Simulation summary

diamond-cubic Sn, (111) biaxial strain, ε = -1% by MACE-MPA-0 (machine-learned potential) -> strain energy 1.171 meV per atom, mean in-plane stress (negative in compression) -0.533 GPa
ScGaN2 in R-3m, uniaxial [11-20] strain of +1.5% by PBEsol -> calculated Eg^dir 2.780 eV